Simulation summary

With r2SCAN meta-GGA, we obtain for Pt₁₃Ag₃ (Amm2) a computed band gap of 0.00 eV.